Computed values

## silanol-terminated (101) alpha-cristobalite SiO2 with 4.9 Q³ Si-OH sites per nm², ordered monolayer of the aminosilane C11H19NSi (O-H* + R-SiMe2(NMe2) → O-SiMe2R* + HNMe2, R = benzyl), 2-molecule cell, 2.45 molecules/nm²
rev-vdW-DF2 results
average number of bonds formed with the substrate: 1 per molecule
mean Si_ads–O_surf bond length: 1.69 Å

## pristine Cu2O(111), ordered monolayer of the phosphonic acid C2H7O3P (R-PO(OH)2 → RPO3H* + H*, R = ethyl, H* on a surface anion), 1-molecule cell, 3.23 molecules/nm²
rev-vdW-DF2 results
remark: a non-stoichiometric surface may be more stable; includes a rearrangement of the surface
average number of bonds formed with the substrate: 1 per molecule
bond distance between the adsorbate O and the surface Cu: 1.85 Å

## bare Cu(111) substrate, ordered monolayer of the thiol C2H6S (R-SH → RS* + ½ H2, R = ethyl), 1-molecule cell, 4.55 molecules/nm²
rev-vdW-DF2 results
remark: without the metal adatoms that real thiolates bind
average number of bonds formed with the substrate: 3 per molecule
mean S_ads–Cu_surf bond length: 2.42 Å

## adsorbate-free monoclinic ZrO2(-111) surface, ordered monolayer of the phosphonic acid C6H7O3P (R-PO(OH)2 → RPO3H* + H*, R = phenyl, H* on a surface anion), 2-molecule cell, 4.51 molecules/nm²
rev-vdW-DF2 results
average number of bonds formed with the substrate: 1.5 per molecule
mean O_ads–Zr_surf bond length: 2.17 Å

## bare Co(0001), ordered monolayer of the carboxylic acid C3H6O2 (R-COOH → RCOO* + ½ H2, R = ethyl), 3.81 molecules per nm², 1 per cell
rev-vdW-DF2 results
average number of bonds formed with the substrate: 2 per molecule
mean O_ads–Co_surf bond length: 1.97 Å

## H-terminated Si(111) (one H per surface Si atom), ordered monolayer of the alkyne C8H6 (Si-H* + R-C≡CH → Si-CH=CHR*, R = phenyl), 2-molecule cell, 3.91 molecules/nm²
rev-vdW-DF2 results
average number of bonds formed with the substrate: 1 per molecule
mean C_ads–Si_surf bond length: 1.87 Å

## clean α-Al2O3(0001) surface, ordered monolayer of the amine C6H7N (R-NH2 → RNH2*, R = phenyl), 2-molecule cell, 3.41 molecules/nm²
rev-vdW-DF2 results
average number of bonds formed with the substrate: 1 per molecule
mean N_ads–Al_surf bond length: 2.02 Å